Computed values

Al2GaAs3 (space group R3); r2SCAN meta-GGA; m$_{h}$* (harmonic average over directions): 0.260 m_e
Cs$_{2}$MnF$_{2}$Cl$_{4}$ (space group I4/mmm); WC (remark: doubtful); m$_{h}$* (harmonic average over directions): 1.503 m_e
caesium tungstate (space group I$\bar{4}$2m); HSE12 (remark: doubtful); m$_{h}$* (harmonic average over directions): 6.723 m_e
Cs$_{2}$SbOF$_{5}$ (space group I4mm); DFT-LDA (remark: doubtful); m$_{h}$* (harmonic average over directions): 3.151 m_e
SnPtS$_{4}$ (space group P$\bar{3}$m1); optB88-vdW; m$_{h}$* (harmonic average over directions): 1.145 m_e
Zn5S2SeTe2 (space group I-4m2); HLE17 (remark: doubtful); m$_{h}$* (harmonic average over directions): 0.431 m_e
Al2CS (space group P-4m2); DFT (PBEsol); m$_{h}$* (harmonic average over directions): 0.453 m_e; Voigt–Reuss–Hill shear modulus: 66.44 GPa; Young's modulus (Voigt–Reuss–Hill average): 167.8 GPa; elastic constant C$_{11}$: 245.6 GPa; elastic constant C$_{12}$: 26.12 GPa
CsLiMnTe2 (space group I-4m2); r2SCAN meta-GGA (remark: not the ground state); m$_{h}$* (harmonic average over directions): 0.739 m_e; maximum atom-resolved spin moment: 4.554 Bohr magnetons
Sb$_{2}$S$_{2}$Te (space group R$\bar{3}$m); r2SCAN+D4; m$_{h}$* (harmonic average over directions): 0.447 m_e
Ba2SeH2 (space group I4/mmm); DFT (PBEsol); m$_{h}$* (harmonic average over directions): 1.450 m_e; Voigt–Reuss–Hill shear modulus: 18.56 GPa; Young's modulus (Voigt–Reuss–Hill average): 47.84 GPa; elastic constant C$_{11}$: 79.81 GPa; elastic constant C$_{12}$: 14.96 GPa
KRbCdSnCl$_{6}$ (space group R3); r2SCAN meta-GGA; m$_{h}$* (harmonic average over directions): 0.846 m_e; highest phonon frequency at q = 0 for the cell used in the calculation: 261.1 cm-1
KTiO$_{3}$ (space group C2/m); HSEsol+SOC (remark: doubtful); m$_{h}$* (harmonic average over directions): 2.996 m_e